DFT results

A rhodium-on-magnesium substitution in MgZnO2 in Pmc2_1, orthorhombic (ordered alloy) was studied in DD-RSH-CAM, where its shortest Rh–O separation, defect charge 0 equals 2.12 angstrom, its Rh dopant offset from the lattice site at q = 0 equals 0.01 angstrom, its shortest Rh–O separation, defect charge -1 equals 2.23 angstrom and its Rh dopant offset from the lattice site at q = -1 equals 0.38 angstrom.